At the PBEsol level, Si substituting for As (site 1 of 2) in Pd2As [P31m] (substituted fraction x = 1/9) shows a substitution energy of -1.05 eV. According to PBEsol, Pd substituting for Ti in TiO2-II [Pbcn] (substituted fraction x = 1/8) has a substitution energy of 8.38 eV. At the LDA level, B substituting for C in TiWC2 [R-3m] (substituted fraction x = 1/26) shows a substitution energy of 0.09 eV. According to r²SCAN, Zr substituting for Hf in HfFe2 [Fd-3m] (1 in 8) has a substitution energy of 0.17 eV. At the r²SCAN level, Si substituting for As (site 1 of 3) in Ga2PAs [Pm] (1 in 6) (remark: doubtful) shows a substitution energy of 1.68 eV. According to PBEsol, Pb substituting for Sn in Sr2SnS4 [Ama2] (substituted fraction x = 1/4) has a substitution energy of 1.26 eV. At the r²SCAN level, Sn substituting for In in In3ScAl2N6 [P31m] (substituted fraction x = 1/9) shows a substitution energy of 1.17 eV. At the AM05 level, C substituting for N (site 3 of 3) in HfZr3N4 [Pmmm] (substituted fraction x = 1/16) (remark: doubtful: it includes the strain energy of another functional's geometry) shows a substitution energy of 1.94 eV. At the PBE level, N substituting for O in rutile HfO2 [P42/mnm] (substituted fraction x = 1/16) (remark: doubtful: it includes the strain energy of another functional's geometry) shows a substitution energy of 5.39 eV. According to PET-OMat-S+D3(BJ) (machine-learned potential), Pb substituting for Ga in a sheet of InGaSe2 (substituted fraction x = 1/9) has a substitution energy of 1.08 eV. According to PBE+D3, Hg substituting for Ga in Ga2S2Te [I41md] (substituted fraction x = 1/12) (remark: doubtful: it includes the strain energy of another functional's geometry) has a substitution energy of 2.00 eV. According to PBE, Ga substituting for Si (site 2 of 2) in 4H-SiC (substituted fraction x = 1/16) (remark: doubtful: it includes the strain energy of another functional's geometry) has a substitution energy of 2.56 eV.